Calculated properties

MACE-MPA-0 (machine-learned potential) run on PdIn2 in Fddd, (100) surface, 8.2 Å film finished: surface energy = 0.67 J/m2
optPBE-vdW run on (010) orthorhombic Ag2H2F5 surface in Immm, thickness t = 9.6 Å (remark: doubtful: it includes the strain energy of another functional's geometry) finished: surface energy = 0.25 J/m2
HSE06 hybrid DFT run on (001) orthorhombic CaO2 surface in Immm, thickness t = 6.8 Å finished: surface energy = 0.74 J/m2
HSE06 hybrid DFT run on LiRuO3 in Pnma, (100) surface, 10.3 Å film (remark: doubtful: it includes the strain energy of another functional's geometry) finished: surface energy = 0.53 J/m2
N12 run on (100) monoclinic La2Rh2In3 surface in C2/m, thickness t = 4.7 Å (remark: doubtful: it includes the strain energy of another functional's geometry) finished: surface energy = 0.92 J/m2
r2SCAN+SOC run on (110) monoclinic HfTi4C5 surface in C2/m, thickness t = 8.8 Å (remark: doubtful: it includes the strain energy of another functional's geometry) finished: surface energy = 3.71 J/m2
r2SCAN meta-GGA run on (001) tetragonal TiTaSn surface in I4/mmm, thickness t = 14.6 Å finished: surface energy = 0.91 J/m2
PET-OMat-S (machine-learned potential) run on (010) orthorhombic Y6Au5Sn surface in Cmmm, thickness t = 15.2 Å finished: surface energy = 0.86 J/m2
DFT (PBEsol) run on (100) monoclinic CsAgBiCl6 surface in C2, thickness t = 3.6 Å finished: surface energy = 0.16 J/m2
HSE06 hybrid DFT run on (001) orthorhombic TaNb5Ru6 surface in Immm, thickness t = 12.6 Å (remark: doubtful: it includes the strain energy of another functional's geometry) finished: surface energy = 2.82 J/m2
DFT (PBEsol) run on (110) tetragonal Mg3AuAg2 surface in P4/mmm, thickness t = 9.3 Å finished: surface energy = 0.94 J/m2
HSE06 hybrid DFT run on TiMo2NbC4 in C2/m, (010) surface, 6.1 Å film (remark: doubtful: it includes the strain energy of another functional's geometry) finished: surface energy = 3.13 J/m2
r2SCAN meta-GGA run on (110) tetragonal Ta2W3 surface in P4/mmm, thickness t = 9.0 Å finished: surface energy = 3.18 J/m2
AM05 run on (100) orthorhombic Ca2Au2Cu surface in Immm, thickness t = 6.3 Å finished: surface energy = 1.19 J/m2
HSE06 hybrid DFT run on (10-10) hexagonal ScZr8 surface in P6/mmm, thickness t = 7.4 Å (remark: doubtful: it includes the strain energy of another functional's geometry) finished: surface energy = 2.12 J/m2
HSE06 hybrid DFT run on (11-20) rhombohedral BaPdGe2 surface in R-3m, thickness t = 6.4 Å (remark: doubtful: it includes the strain energy of another functional's geometry) finished: surface energy = 0.68 J/m2